Computed values

* LaVN₂ in P3₁21, no. 152, (10-10) surface plane, t_film = 11.2 Å: DFT (LDA) (remark: doubtful) work function Φ 3.68 eV
* TiRu₃P₂ in Pmc2₁, no. 26, (110) surface plane, t_film = 9.8 Å: vdW-DF3-opt2 mean density of states in a window of roughly ±0.2 eV centred on EF 0.606 states/eV per atom
* TaNbVO₆ in Cm, no. 8: PBEsol+DMFT maximum PM-phase persistent d-shell moment 2.956 μ_B, largest instantaneous d-electron local moment 3.022 μ_B
* Nb₃Mo₂Ru in Cmmm, no. 65: GAM mean density of states in a window of roughly ±0.4 eV centred on EF 0.584 states/eV per atom
* RbNaMgO₂ in C2/c, no. 15, (001) surface plane, t_film = 9.3 Å: HLE16 computed minimum direct band gap 2.609 eV
* MgInBr₃ in Pnma, no. 62, neutral In on the Mg site (In_{Mg}), 40-atom cell, μi = μi(pure element): AM05 (remark: doubtful: it includes the strain energy of another functional's geometry) E_f 2.76 eV
* IrNi3CuAl5 in P4mm: MACE-MPA-0 (machine-learned potential) arithmetic mean of the Voigt and Reuss shear moduli 72.96 GPa, Young's modulus (Voigt–Reuss–Hill average) 192.5 GPa, C11 237.0 GPa, C12 149.1 GPa, C13 150.3 GPa, C33 222.7 GPa
* CdZn₄Te₅ in I-4, no. 82, (100) surface plane, t_film = 19.4 Å: DFT-PBEsol surface energy σ 0.59 J/m2
* Mg₂AuGaSe₄ in I-42m, no. 121, (100) surface plane, t_film = 8.9 Å: DFT (LDA) ionization potential (IP) 5.91 eV
* La₂Rh₃ZnP₄ in P-4m2, no. 115, Mg dopant on a Zn site (Mg_{Zn}), 1 of 4 replaced: DFT-HSE06 mean density of states in a window of roughly ±0.4 eV centred on EF 0.271 states/eV per atom
* InAlCl6 in C2, sheet, 1 layer: HISS ionization potential (IP) 9.51 eV
* In₂Ga₂As₃Sb in Fmm2, no. 42, Ge dopant on a Sb site (Ge_{Sb}), 1 of 4 replaced: DFT-HSE06 (remark: doubtful: it includes the strain energy of another functional's geometry) substitution energy 1.14 eV
* Sn₅Ge₅Si₂ in P3m1, no. 156, C dopant on a Ge site (C_{Ge}) (site 1 of 5), 1 of 15 replaced: CAM-B3LYP (remark: doubtful) computed largest gap near EF 1.007 eV, computed E_LUMO − E_HOMO 1.007 eV
* MgBi2O4 in C2/m, (010) surface, 5.0 Å film: HSEsol computed band-gap energy 2.48 eV
* ZnCdN₁₂ in P1, no. 1: DFT-r2SCAN electron effective mass m* 1.24 m_0
* InGaP₂ in P3m1, no. 156, (11-20) surface plane, t_film = 6.0 Å: vdW-DF-cx E_vac − E_CBM 4.33 eV